crystal, symmetry, case, theory, remark, electron affinity χ [eV]
BiISr2, -, "slab cut parallel to the (11-20) plane, roughly 10 angstroms thick, using the ordered phase's crystallographic axes, outermost bismuth atoms replaced by arsenic", BLYP, -, 1.38
Bi2GeSe5Sn(010) surface, Cm, 5.8-Å-thick slab, LDA, -, 3.84
O6SrTa2(11-20) surface, P-31m, 7.9-Å-thick slab, PBEsol, -, 3.32
As2Mg2Sr(10-11) surface, P-3m1, 6.8-Å-thick slab, PBEsol, -, 2.40
MgS3Sr2(10-10) surface, P-3m1, 10.5-Å-thick slab, r2SCAN+D3(BJ), -, 2.62
Cd2Se3Zn(11-20) surface, P3m1, 6.3-Å-thick slab, HSE06, -, 3.75
CdO, I4/m, "(100) surface, 9.0 Å film", HSE06, -, 4.22
AlSiO3, -, "(10-10) film, about 8 Å thick (on the ordered crystal's own axes)", mBEEF, -, 2.10
BaGaHSn(11-20) surface, P3m1, 6.8-Å-thick slab, r2SCAN, "doubtful: the cells may differ in a second way, such as a distortion that only some of them made, so their differences needn't come from the stated change", 3.74
AgO2Pd(100) surface, C2/m, 5.7-Å-thick slab, r2SCAN, -, 3.92
FeSeS, P21/c, "(010) surface, 5.5 Å film", HISS, -, 3.81
BeTe2Zn(010) surface, Pna21, 12.4-Å-thick slab, PBEsol+U, -, 3.27
InGa4NAs4, R3m, "(11-20) surface, 3.9 Å film", HISS, -, 3.27
PS9Te2Zr6, -, "nanosheet, intermediate pair configuration", r2SCAN, -, 4.95
FrLuS2, R-3m, "(11-20) surface, 6.0 Å film", r2SCAN+SOC, -, 1.83
Al3As2P(100) surface, I-4m2, 4.0-Å-thick slab, HSE06, -, 3.53
Sb3ScSe4Te2, -, nanosheet, HSE06, doubtful, 4.65
Pb2Ti3O8, C2/m, "(110) surface, 16.0 Å film", HISS, -, 2.36
AsPSr2Zn(100) surface, P21/m, 14.1-Å-thick slab, HISS, -, 2.20
O5Sc2Sr2(010) surface, C2/m, 6.2-Å-thick slab, PBEsol, -, 1.29
ordered GaTe0.5S0.5, -, "zinc substituting for gallium (ZnGa) (next to 1 Ga, 1 S and 2 Te) in a sheet, 1/16 substitution", r2SCAN, doubtful, 5.26
Fr4HfTe4(110) surface, I-42m, 5.5-Å-thick slab, HSE06, -, 1.80
MgZnS2, I-42d, "(110) surface, 9.8 Å film", HISS, -, 2.79
Al3AsGa2Sb4(010) surface, Cm, 8.6-Å-thick slab, rMS-RPBEl, -, 3.90
K2NiO2, -, "slab cut parallel to the (110) plane, thickness: approx. 11 Å", r2SCAN, -, 2.61
ordered Ga0.4Al0.6N(110) surface, I4/mmm, 8.2-Å-thick slab, LDA, -, 3.21
InTe, R-3m, "nanosheet, 1-layer slab", HSEsol, -, 3.80
Ca2MgWO6, P21/c, "(010) surface, 8.3 Å film", HISS+SOC, -, 2.92
ZrSn2S2Se4, Cm, "sheet, 1 layer", HSE06+D3, doubtful, 5.41
Br4HgTi2(010) surface, C2/m, 5.2-Å-thick slab, HSE06, -, 3.16
Bi2Sb4Se4Te5, Cm, "nanosheet, 2-layer slab", N12, doubtful, 4.28
ordered In0.5Ga0.5As(010) surface, Pmc21, 21.6-Å-thick slab, LDA, -, 4.74